First-principles data

r2SCAN+D3(BJ) run on Mg3Hg4Se7 (R3m), ordering with R3m symmetry, 29% of pairs unlike finished: E − E(R3m order, 14% unlike pairs) = 1.568 meV per atom